| crystal | system | functional | nearest-neighbor Cr–As distance [Å] | chromium–arsenic separation for the 2nd through 4th closest neighboring arsenic atoms [Å] |
|---|---|---|---|---|
| c-BAs | Cr_{B}, charge-neutral, N↑ − N↓ = 3 | r²SCAN | 2.30 | 2.31 |